Calculated properties

compound, symmetry, functional, remark, result, measured
orthorhombic KPO3, Pnma, DD-r2SCANH, -, DD-r2SCANH minimum direct gap minus fundamental gap 0.00 eV, -
orthorhombic HfRhAs, Pnma, r2SCAN meta-GGA, -, total magnetic moment per atom 0.00 Bohr magnetons per atom, -
L12 Fe3Al, -, r2SCAN meta-GGA, -, total magnetic moment per atom 1.80 Bohr magnetons per atom, Fe3Al (Fm-3m): saturation moment per atom 1.3 μB
hexagonal MgHgO2, P6_3/mmc, DFT (PBEsol), -, formation energy per atom -1.58 eV atom⁻¹, -
cubic K3NaAt4, Pm-3m, r2SCAN meta-GGA, -, formation energy per atom -1.43 eV atom⁻¹, -
AgBa2InO4, P4/mmm, r2SCAN+rVV10, -, total magnetic moment per atom 0.00 Bohr magnetons per atom, -
CsRbCl2, P4/mmm, r2SCAN+rVV10, without LO-TO splitting, ω_max(Γ) 161 cm⁻¹, -
orthorhombic NaMn2HO2, Imm2, r2SCAN meta-GGA, -, total magnetic moment per atom 0.00 Bohr magnetons per atom, -
monoclinic Sr2HfZrO6, P2_1/c, HSE06 hybrid DFT, -, formation energy per atom -3.44 eV atom⁻¹, -
tetragonal ScNi2Ge2, I4/mmm, r2SCAN meta-GGA, -, total magnetic moment per atom 0.00 Bohr magnetons per atom, -
trigonal Ba2MgF6, P-3m1, HSE06 hybrid DFT, -, calculated band-gap energy 9.54 eV, -
rhombohedral NbSBr, R3m, optB86b-vdW, -, calculated band-gap energy 0.38 eV, -
orthorhombic TaOS, Pmmn, r2SCAN+rVV10, -, volume 17.0 Å³ per atom, -
Rb3LaI2Br4, R-3m, HSEsol, -, volume 41.6 Å³ per atom, -
Ni9As, P4/m, DFT (PBE), -, volume 11.2 Å³ per atom, -
SrRu2O6, P-31m, DFT (PBE), -, total magnetic moment per atom 0.00 Bohr magnetons per atom, -